First-principles data

Li₂Cr₃OsO₈ (space group R3̄m, no. 166) by DFT (r2SCAN) -> largest local moment 2.35 μ_B, saturation magnetic polarisation Js 0.00 T, ferromagnetic stabilization energy relative to the lowest competing magnetic order -78 meV per magnetic atom
BaMnGa (space group P4/nmm, no. 129) by DFT (r2SCAN) (remark: the magnetic order is undecided) -> largest local moment 4.05 μ_B, saturation magnetic polarisation Js 0.00 T, modulus of the electron spin polarization P(EF) 0.0 %, ferromagnetic stabilization energy relative to the lowest competing magnetic order -3 meV per magnetic atom